1. fcc Ru: DFT (LDA) bulk modulus B 365 GPa [lab value: Ru (P63/mmc): bulk modulus = 320 GPa]
2. monoclinic ScCu2InO4 (space group P2/m, no. 10): DFT-PBE bulk modulus B 126 GPa
3. hexagonal SrAu2 (space group P6/mmm, no. 191): PBE+D3(BJ) bulk modulus B 58 GPa
4. tetragonal CuAl3 (space group P4/mmm, no. 123): DFT-PBE bulk modulus B 94 GPa